DFT results

crystal & space group & method & heat of formation [eV per atom] \\
\hline
rhombohedral Pb$_4$CdSe$_3$Te$_2$ & R$\bar{3}$m, rhombohedral & PET-OMat-S (machine-learned potential) & -0.47 \\
tetragonal CaAuP & I$\bar{4}$m2, tetragonal & r2SCAN & -0.91 \\
orthorhombic Sr$_4$AuIn$_3$ & Pmm2, orthorhombic & r2SCAN+rVV10 & -0.58 \\
TaCu3 & P63/mmc & SevenNet-0 (machine-learned potential) & 0.11 \\